Computed values

With HSE06 hybrid DFT, we obtain for CaTi2Pt2 (I4/mmm) a heat of formation of -0.9 eV/atom.